Formula & Symmetry & Theory & Static dielectric constant \\
\hline
AuGaS2 & R-3m & GGA-PBEsol & 14 \\
lithium magnesium thallium oxide LiMgTlO$_{3}$ & Imm2 & GGA-PBEsol & 19 \\